DFT results

Q: What does DFT-r2SCAN give for Al2InIr2NiTi3 (space group Amm2)?
A: The lattice constant a is 3.046 Å, the unit cell dimension b is 12.51 Å and the lattice parameter c is 7.229 Å.

Task: estimate the HISS result for the (010) facet of Mg2Se3TeZn2 (space group Cm) (d_slab = 8.3 Å) (remark: doubtful: it includes the strain energy of another functional's geometry).
Answer: specific surface energy 0.41 J/m^2